Computed values

Q: What does r²SCAN+rVV10 give for AlBaCdCuSe₄(100) surface in I4̄, no. 82?
A: The surface energy is 0.48 J/m².

Q: What does r2SCAN give for Mg₃MoN₄(120) surface in Pmn2₁, no. 31?
A: The surface energy is 1.33 J/m².

Task: estimate the r2SCAN result for L21 Co₂GeMn(331) surface.
Answer: surface energy 2.27 J/m²

Q: What does r2SCAN give for BaHgKSb(201) surface in P4/nmm, no. 129?
A: The surface energy is 0.37 J/m².

Task: estimate the r2SCAN result for AsTaTe(001) surface in Immm, no. 71.
Answer: surface energy 0.25 J/m²

Task: estimate the r2SCAN result for GaMn₆Nb₆Si₄Zn(111̄) surface in C2/m, no. 12.
Answer: surface energy 2.24 J/m²

Task: estimate the r2SCAN result for YZn₂(011) surface in Imma, no. 74.
Answer: surface energy 1.08 J/m²

Q: What does r2SCAN give for the (213̄0) surface of zirconium oxide (ZrO₂) in P6₃/mmc, no. 194 (remark: perhaps lowered by a distortion)?
A: The surface energy is 0.67 J/m².
As measured, ZrO2 (monoclinic, P21/c) has a mean surface energy of 3.4 J/m² (surface enthalpy, anhydrous surface, averaged over facets, calorimetry on nanoparticles).

Q: What does r²SCAN+rVV10 give for N₄Y₃Zr₂(011̄4) surface in P3̄m1, no. 164?
A: The surface energy is 1.48 J/m².

Q: What does r2SCAN give for MnO₄Pt(301) surface in I4₁md, no. 109?
A: The surface energy is 1.68 J/m².

Task: estimate the r2SCAN result for Fe₆TaW(101̄1) surface in R3̄m, no. 166.
Answer: surface energy 2.57 J/m²

Q: What does r²SCAN+rVV10 give for NbRb₃Te₄(111) surface in I4̄3m, no. 217?
A: The surface energy is 0.34 J/m².

Q: What does r²SCAN+U give for the (11-26) surface of InCr2W2O3F9 in R32 (remark: may be polar)?
A: The surface energy is 1.07 J/m².

Q: What does r2SCAN give for C₆Fe₂La₃Mn(102) surface in Amm2, no. 38?
A: The surface energy is 1.31 J/m².

Q: What does r2SCAN give for Ca₄Fe₂GaMn₂O₂₄Y₄Zr₃(001) surface in Cc, no. 9 (remark: may be polar)?
A: The surface energy is 1.36 J/m².

Q: What does r²SCAN+rVV10 give for BaMgTe₂(001) surface in Pnma, no. 62?
A: The surface energy is 0.57 J/m².

Task: estimate the r2SCAN result for the (001) surface of Ti4CoC2 in Cmcm.
Answer: surface energy 2.31 J/m²

Q: What does r2SCAN give for FeRuY₂(111) surface in I4/mmm, no. 139?
A: The surface energy is 1.29 J/m².

Task: estimate the r²SCAN+rVV10 result for CrITe(011̄8) surface in R3m, no. 160 (remark: may be polar).
Answer: surface energy 0.45 J/m²

Q: What does r²SCAN+rVV10 give for the (101) surface of In2TeS4 in I4/m?
A: The surface energy is 0.49 J/m².

Q: What does r2SCAN give for ordered BeTe₀.₇₅Se₀.₂₅(201) surface in P4̄m2, no. 115 (remark: may be polar)?
A: The surface energy is 0.57 J/m².

Task: estimate the r²SCAN+rVV10 result for the (0001) surface of Sb2Po2S in R-3m.
Answer: surface energy 0.19 J/m²

Q: What does r2SCAN give for the (201) surface of lithium triborate (LiB₃O₅) in P2₁, no. 4?
A: The surface energy is 0.48 J/m².

Q: What does r²SCAN+rVV10 give for Bi₆Ca₁₅CrMn₂N₆(102) surface in P4/mmm, no. 123?
A: The surface energy is 1.10 J/m².

Task: estimate the r²SCAN+rVV10 result for CaPb₃Se₄(210) surface in Pm3̄m, no. 221.
Answer: surface energy 0.54 J/m²

Q: What does r2SCAN give for the (102) surface of ZrFe3Co8Al4 in I4/mmm?
A: The surface energy is 2.33 J/m².

Task: estimate the r2SCAN result for Co₆PtRh(331) surface in Fm3̄m, no. 225.
Answer: surface energy 2.39 J/m²

Task: estimate the PBEsol result for H₃Mo₂Re₂(010) surface in Pbam, no. 55.
Answer: surface energy 2.43 J/m²

Task: estimate the r2SCAN result for CdF₄Na₄O(110) surface in P4₂/m, no. 84.
Answer: surface energy 0.52 J/m²

Task: estimate the r2SCAN result for Nb₂O₉V₄(111) surface in Cc, no. 9.
Answer: surface energy 1.55 J/m²

Task: estimate the r²SCAN+rVV10 result for the (021) surface of ZnF2 in Pbcn.
Answer: surface energy 0.81 J/m²

Q: What does r2SCAN give for the (0001) surface of SrSi9 in R-3m?
A: The surface energy is 0.99 J/m².